Computed values

r2SCAN+rVV10 gives the band of the antisymmetric N-C stretch of CH3 bonded to N (mixed with the rock of CH3 bonded to N; the 3rd highest in wavenumber of 3 such; one mode per cell) at the reacting site after the step Hf-O-H* + SiH(NMe2)3 → Hf-O-SiH(NMe2)2* + HNMe2 (earlier: HfCl4 binds at O-H and loses Cl as HCl, then H2O replaces the grafted group's Cl with OH, releasing HCl (three times)) on (101)-oriented alpha-cristobalite SiO2 with 4.9 Q3 Si-OH surface sites per nm² (supercell cross-section 1.6 nm²) (remark: the product may have lower forms) a mean length of the stretching bonds of 1.474 Å, a Cartesian force constant between the bond's two atoms (along the bond) of 18.1 eV/Å² and a share of the named motion in the band of 49 %.